DFT results

At the DFT-r2SCAN level, Ca3ZnGa3Ge2 (P-62m, #189) shows a number of 4s electrons per germanium atom in filled states of 1.5, a band center ε_4s − E_F of occupied Ge states of -8.51 eV, a number of 4p electrons per germanium atom in filled states of 3.5 and a band center ε_4p − E_F of occupied Ge states of -2.45 eV.